Computed values

1. Cu3TeS3Cl (R3m), neutral Te vacancy (VTe), 32-atom cell, from the pure elements: WC (remark: doubtful: it includes the strain energy of another functional's geometry) defect formation energy 1.75 eV
2. Sn2GeSiO8 (C2), neutral Si-on-Sn antisite (SiSn), 24-atom cell, from the pure elements: DFT (PBE) defect formation energy -4.32 eV
3. CaPd2As2 (I4/mmm), neutral Pd vacancy, 25-atom cell, from the pure elements: DFT (PBEsol) defect formation energy 0.70 eV
4. Ta2LiNaO6 (R3), neutral interstitial He atom (He_i), 40-atom cell, from the pure elements: PET-OMat-S+D3(BJ) (machine-learned potential) defect formation energy 0.94 eV
5. stishovite (SiO2) (P42/mnm), neutral O vacancy (VO), 24-atom cell, O-rich: DFT (PBEsol) (remark: doubtful: it includes the strain energy of another functional's geometry) defect formation energy 6.57 eV
6. Mg4Se3Te (Cm), neutral Se-on-Mg antisite (SeMg) (site 2 of 4), 32-atom cell, from the pure elements: DFT (PBEsol) defect formation energy 3.43 eV
7. Ge3N4 (I-43d), neutral N vacancy (VN), 28-atom cell, N-rich: DFT (r2SCAN) (remark: doubtful: it includes the strain energy of another functional's geometry) defect formation energy 2.96 eV
8. TaW6Mo (R-3m), neutral Mo vacancy, 32-atom cell, from the pure elements: PET-OMat-S (machine-learned potential) defect formation energy 3.74 eV
9. AlGaMgO4 (Imma), neutral Mg vacancy (VMg), 28-atom cell, from the pure elements: SevenNet-l3i5 (machine-learned potential) defect formation energy 8.37 eV
10. In2AsSb (P3m1), neutral Sb-on-As antisite (SbAs), 36-atom cell, from the pure elements: DFT (PBE) defect formation energy 0.19 eV
11. Ru3NbO8 (Cmmm), neutral Ru vacancy (VRu) (site 2 of 2), 24-atom cell, from the pure elements: DFT (PBE) defect formation energy 2.41 eV
12. Sr2NaO6Cl (Fm-3m), neutral O vacancy (VO), 40-atom cell, from the pure elements: SevenNet-l3i5 (machine-learned potential) defect formation energy -1.59 eV